Calculated properties

BaLaCuTeSe2 (Cmcm)
functional: HSE06
volume: 31.1 Å³ per atom